Computed values

formula & case & functional & remark & nuclear quadrupole coupling constant C_Q of ¹⁷O [MHz] \\
\hline
In-Ga-O in the amorphous phase (In:Ga at. ratio 1:5) & O atom (bonded to 3 Ga; 3.08 Å from the defect) at an O vacancy holding two H (charge 0; as two H on metals; the missing O was bonded to 3 Ga; nearest metals Ga at 1.9 Å, Ga at 1.9 Å, Ga at 2.1 Å, Ga at 3.1 Å and Ga at 3.6 Å) & HSE06 on r2SCAN geometries & such values missed their lab check; a learned potential made the glass & 3.13 \\
amorphous Ga-Zn oxide (Ga:Zn = 5:1) & O atom (bonded to 3 Ga; 3.23 Å from the defect) at interstitial H (charge -1; as H on metal; nearest metals Ga at 1.7 Å, Ga at 1.8 Å, Ga at 2.8 Å, Ga at 3.0 Å and Ga at 3.6 Å) & LAK on r2SCAN geometries & such values missed their lab check; a learned potential made the glass; usually not the lowest form at this charge; includes a lasting rearrangement of the glass & 4.49 \\